Computed values

Task: estimate the r2SCAN result for an O atom (bonded to 1 In and 2 Ga; 3.50 Å from the defect) at interstitial H (charge -1; as H on metal; nearest metals Ga at 1.6 Å, Ga at 2.0 Å, Ga at 2.4 Å, In at 3.1 Å and Ga at 3.2 Å) in amorphous In-Ga-O with In:Ga = 1:5 (remark: such values missed their lab check; a learned potential made the glass; usually not the lowest form at this charge).
Answer: quadrupole coupling C_Q of ¹⁷O 6.01 MHz and field-gradient asymmetry η 0.38

Q: What does LAK ΔSCF on r2SCAN geometries give for an In atom (with a share of the trapped electrons; neighbours O at 2.07, 2.13 and 2.32 Å; nearest metal In at 2.99 Å; 2.37 Å from the defect) at an O vacancy holding one H (charge -1; as H on metal; the missing O was bonded to 3 In; nearest metals In at 2.1 Å, In at 2.4 Å, In at 2.5 Å, In at 3.2 Å and In at 3.6 Å) in glassy In2O3 (remark: not checked against measurements; a learned potential made the glass; it may ionize in a larger cell; metals trap two of the electrons, and in HSE06 such forms are almost never as stable as charge +1; includes a lasting rearrangement of the glass; without the cell's charged background, about 0.2 eV higher per unit of positive charge)?
A: The core-level In 3d binding-energy shift (relative to its element's mean in the defect-free film) is -0.66 eV.

Task: estimate the r2SCAN+rVV10//rev-vdW-DF2 result for the formation of TiBr* and HBr* from TiBr2* and H* on the silicon-terminated TiSi(210) surface (indexed with b < c < a) (remark: this method puts whole depositions too far uphill).
Answer: reaction energy (each species adsorbed separately) 2.27 eV

Task: estimate the HSE06 on r2SCAN+rVV10 geometries result for SrTiO3 with the perovskite structure ((110) film clamped to the lattice of LaNiO3, space group Imm2) (remark: not checked against measurements).
Answer: calculated band gap 3.51 eV

Q: What does PBEsol give for NiPdP (P-62m) (r2SCAN structure)?
A: The product ρλ of resistivity and mean free path (constant mean free path, along a) is 12.3 ×10⁻¹⁶ Ω m², the product ρλ of resistivity and mean free path (constant mean free path, along c) is 11.6 ×10⁻¹⁶ Ω m² and the product ρλ of resistivity and mean free path (constant mean free path, from the conductivity's mean over directions) is 12.1 ×10⁻¹⁶ Ω m².

Q: What does r2SCAN give for an In atom (bonded to 5 O; to 6 O without the defect; 2.54 Å from the defect) at interstitial H (charge +1; as a hydroxyl; nearest metals Zn at 2.5 Å, In at 2.5 Å, Zn at 2.7 Å, In at 2.8 Å and Ga at 3.5 Å) in amorphous In-Ga-Zn oxide (In:Ga:Zn = 3:1:2) (remark: not checked against measurements; a learned potential made the glass; includes a lasting rearrangement of the glass; without the cell's charged background, about 0.2 eV higher per unit of positive charge; with the core hole its sign may differ)?
A: The initial-state In 1s binding-energy shift (relative to its element's mean in the defect-free film) is -0.06 eV and the initial-state In 1s binding-energy shift (relative to the same atom without the defect) is 0.33 eV.

Q: What does HISS give for the point defect Ru_i in GaN (N↑ − N↓ equivalent to 1 μB at q = +1 and 0 μB at q = 0, higher-lying local minimum at q = 0) (remark: one charge is never the lowest (negative U))?
A: The mass-weighted displacement ΔQ between the charge states (+1/0) is 6.51 amu^½ Å and the largest displacement of an atom between the charge states (+1/0) is 0.45 Å.

Task: estimate the ωB97M-V/C-PCM//B3LYP-D4 result for the aqueous reaction H3PO4 + Hf(OH)3(NHHf(OH)3) → P(O)(OH)2(OHf(OH)3) + Hf(OH)3(NH2) (undissociated solutes at 1 mol L⁻¹ in pure water, no explicit solvent molecules) (remark: checked against only a few measurements).
Answer: Gibbs energy of reaction at 25 °C -51.2 kJ/mol

Task: estimate the RPBE//rev-vdW-DF2 result for the reaction TiCl4* + AlCl3* → AlCl4* + TiCl3* on Al-terminated γ-TiAl(110) (remark: close to its periodic image, so may depend on the cell's size).
Answer: activation barrier from the separately adsorbed reactants 1.17 eV

Q: What does harmonic transition-state theory on RPBE//rev-vdW-DF2 give for the dissociation of SiIOC(CH3)(CHC(CH3)(O))* into SiOC(CH3)(CHC(CH3)(O))* and I* on Si-terminated PtSi(011) (lattice parameters b < a < c)?
A: The log10 of the forward rate constant in s⁻¹ (200 °C) is 8.2, the log10 of the forward rate constant in s⁻¹ (300 °C) is 8.9, the log10 of the forward rate constant in s⁻¹ (400 °C) is 9.5 and the log10 of the backward rate constant in s⁻¹ (300 °C, per site at unit coverages) is 7.9.

Task: estimate the LAK on r2SCAN geometries result for an O atom (bonded to 4 In at 2.12 to 2.57 Å) in amorphous In-Zn-O with In:Zn = 1:1 (sample 2, generated by quenching, no defect introduced) (remark: such values missed their lab check; a learned potential made the glass).
Answer: quadrupole coupling C_Q of ¹⁷O 2.53 MHz

Q: What does r2SCAN+rVV10 give for non-polar orthorhombic (Pbcn) HfO2 with Sc on 6.25% of the cation sites and F on 3.12% of the anion sites (stress-free, one quasi-random Hf30Sc2O62F2 cell)?
A: The effective coordination number of Sc is 5.9, the mean bond length of Sc is 2.093 Å, the effective coordination number of Hf is 5.8, the mean bond length of Hf is 2.079 Å, the effective coordination number of O is 2.9 and the mean bond length of O is 2.077 Å.

Task: estimate the HSE06-D3//r2SCAN+rVV10 result for PhSH adsorbed on Si(100)-(2×1), with one Cl on each dimer atom (coverage 0.85 × 10¹⁴ cm⁻², molecular state) (remark: not checked against measurements).
Answer: adsorption energy (negative if bound) -0.43 eV

Q: What does LAK on r2SCAN geometries give for an In atom (neighbours O at 2.05, 2.11, 2.12, 2.12 and 2.32 Å; nearest metal Zn at 3.23 Å; 2.29 Å from the defect) at an O vacancy (charge +1; the missing O was bonded to 3 In and 1 Ga; nearest metals In at 2.1 Å, In at 2.3 Å, Ga at 2.7 Å, In at 2.8 Å and In at 3.6 Å) in a-InGaZnO4 obtained at a quenching rate of 270 K ps⁻¹ (remark: not checked against measurements; a learned potential made the glass; it may ionize in a larger cell; the isotropic part lacks core polarization; this form is never the stable one in HSE06)?
A: The isotropic ¹¹⁵In hyperfine coupling is 76.0 MHz, the principal ¹¹⁵In hyperfine value (smallest in size) is 70.0 MHz, the principal ¹¹⁵In hyperfine value (middle in size) is 71.0 MHz and the principal ¹¹⁵In hyperfine value (largest in size) is 88.0 MHz.

Q: What does optB88-vdW//rev-vdW-DF2 give for the reaction Ru(acac)3* + H* → Ru(acac)2* + Hacac* on Al-terminated RuAl(100) (Hacac: acetylacetone (enol), acac: acetylacetonate) (remark: the same calculation in rev-vdW-DF2 missed its lab check; the path may rise further; only an estimate, as no saddle converged)?
A: The activation barrier from the separately adsorbed reactants is 0.27 eV.

Q: What does transition-state theory on HSE06-D3(BJ)//r2SCAN+rVV10 give for the reaction Cl* + H* → HCl(g) (recombinative desorption) at an atom of a step's edge and a top atom bonded to it (Si-Cl and C-H) on otherwise H-covered 4H-SiC(000-1) with bilayer steps (2.62 nm² cell) (remark: r2SCAN+rVV10 missed its lab check on barriers; the products lie above the transition state; the saddle may be that of another motion)?
A: The log10 of the rate constant of crossing the barrier in s⁻¹ (1100 °C) is 1.8, the log10 of the rate constant of crossing the barrier in s⁻¹ (1350 °C) is 3.9 and the log10 of the rate constant of crossing the barrier in s⁻¹ (1600 °C) is 5.5.

Task: estimate the r2SCAN+rVV10 result for an antiparallel bilayer of PtS2 on HfS2 with its upper layer shifted 5/6 of the cell's long diagonal from AbC CbA stacking (sites lettered from the bottom, anions in capitals, strained to a common lattice, AbC AcB is at 1/3) (remark: not checked against measurements).
Answer: energy relative to AbC AcB stacking 51.57 meV per unit cell, interlayer spacing between the facing atomic planes 3.380 Å and electrostatic potential step (vacuum above minus below) 23.8 mV

Q: What does HSE06 give for a near-interface N dangling bond back-bonded to three Ga for SiO2 on polar GaN faces (1.0 Å into the GaN from interface 2, the N face, (000-1), of GaN against SiO2, total charge 0, reaction: N• + H2 → N-H + H) (remark: one path at one site in one model; the reactants have a lower arrangement; not checked against measurements)?
A: The energy of the initial state relative to the neutral dangling bond alone and H2 in the gas is 0.79 eV.

Task: estimate the HSE06 on r2SCAN geometries result for an O atom (bonded to 3 Ga; 3.16 Å from the defect) at an O vacancy (charge 0; the missing O was bonded to 2 Ga and 2 Zn; nearest metals Ga at 1.5 Å, Ga at 1.7 Å, Zn at 2.5 Å, Zn at 2.6 Å and Ga at 3.3 Å) in amorphous Ga-Zn-O with Ga:Zn = 5:1 (remark: such values missed their lab check; a learned potential made the glass).
Answer: quadrupole coupling C_Q of ¹⁷O 5.59 MHz

Task: estimate the vdW-DF2 result for WF6 adsorbed on bare Ru(0001) (coverage 0.99 per nm², intact) (remark: the same calculation in r2SCAN+rVV10 missed its lab check).
Answer: adsorption energy (negative if bound) -0.37 eV

Task: estimate the r2SCAN result for La_Ir at the ISF on the (111) plane in Ir (Fm-3m) (remark: this method missed its lab check).
Answer: change in the fault energy per 1% of sites (estimated for a dilute random solution) -36.7 mJ/m²

Task: estimate the ωB97M-V//ωB97X-D3(BJ) result for gas-phase elimination of the O2CH⁻ anion from SiF3(O2CH)⁻ to leave SiF3 (remark: not checked against measurements).
Answer: dissociation energy at 0 K 2.46 eV

Q: What does HSE06 give for F on O's site in a stack of amorphous Ta2O5 between TiN(001) electrodes (distance to the outermost electrode plane 2.0 Å, interface 1, neighbours: 2 Ta, 1 Ti, sheet density 8.6×10¹³ cm⁻²) (remark: one site in one model; includes another atom's leaving its site; includes a wider rearrangement of the stack; another form of the defect shifts it differently; only its sign was checked against measurements)?
A: The shift of the electron barrier (positive if the effective work function rises) is 0.34 eV.

Task: estimate the BEEF-vdW on rescaled rev-vdW-DF2 geometries result for Sn in place of one Al atom 2.3 Å below the Al-terminated θ-CuAl2(001) surface (remark: the same calculation in rev-vdW-DF2 missed its lab check on pure metals).
Answer: substitution energy (Sn taken from solid α-Sn, Al returned to solid Al) 0.85 eV and segregation energy (from the like site 4.7 Å deep, negative if this site is favored) 0.05 eV

Q: What does rev-vdW-DF2 give for SiHF2(ads) → SiHF(ads) + F(ads) on Si-terminated C54-phase TiSi2(111) (remark: this method missed its lab check)?
A: The activation barrier from the adsorbed reactant is 0.37 eV.

Task: estimate the PBE0-D3(BJ) result for the gas-phase reaction Ti(OMe)3(OEt) → Ti(OMe)3 + OEt (remark: not checked against measurements).
Answer: bond dissociation enthalpy at 298 K 372.1 kJ/mol and reaction entropy at 298 K and 1 bar 217 J/(mol K)

Task: estimate the transition-state theory on optB88-vdW//r2SCAN+rVV10 result for HfCl4 adsorbed on a full inhibitor layer of 1-hexene (bound by BuCHCH2 → C6H11* + ½ H2; 3.4 per nm²) on bare W(110) (1.48 nm² cell, gas at 10 Pa) (remark: not checked against measurements; with estimated vibrations).
Answer: log10 of the equilibrium fractional coverage by the intact molecule, ignoring reactions (250 °C) -7.1

Q: What does HSE06-D3//r2SCAN+rVV10 give for HF adsorbed on β-Si3N4(10-10) with 4.5 NH2 and 4.5 NH per nm² (coverage 0.76 per nm², intact) (remark: not checked against measurements)?
A: The adsorption energy (negative if bound) is -0.79 eV.

Task: estimate the HSE06 on r2SCAN+rVV10 geometries result for (Li, Ga)-codoped w-ZnO with Li on 8.33% and Ga on 8.33% of cation sites (zero stress, one Zn40Li4Ga4O48 SQS supercell, best unconstrained minimum-energy path found for switching 48 f.u.).
Answer: calculated band gap (at the transition state) 2.53 eV

Task: estimate the RPBE ΔSCF on r2SCAN+rVV10 geometries result for a C atom (bonded to 2 H, N and C; one of 4 alike) of gaseous tetrakis(ethylmethylamido)hafnium (Hf(NEtMe)4) (free gas-phase molecule) (remark: its lab check passed, but lacked some of these elements).
Answer: core-level C 1s binding energy (from the vacuum level, calibrated to one measured line) 290.74 eV and core-level C 1s binding-energy shift (relative to C bonded to 4 H in gaseous CH4) -0.10 eV

Task: estimate the ωB97M-V/SMD//B3LYP-D4 result for the aqueous reaction H2O2 + Si(OH)3(SnH3) → H2O + Si(OH)3(OSnH3) (undissociated molecules at 1 mol/L in pure water, no explicit solvent) (remark: checked against only a few measurements).
Answer: Gibbs energy of reaction at 25 °C -469.2 kJ/mol and electronic energy of reaction -485.6 kJ/mol

Q: What does HSE06 on r2SCAN+rVV10 geometries give for La/Ti co-doped HfO2 (12.5/6.25 cat.%, antipolar o-phase, Pbca) with 3.12% of its O sites vacant for charge balance (zero stress, one Hf26La4Ti2O62 special quasirandom structure (SQS)) (remark: not checked against measurements; the polar phase is strongly distorted)?
A: The highest filled level relative to the polar Pca21 phase's (aligned at the anions) is 0.00 eV and the lowest empty level relative to the polar Pca21 phase's (aligned at the anions) is 0.26 eV.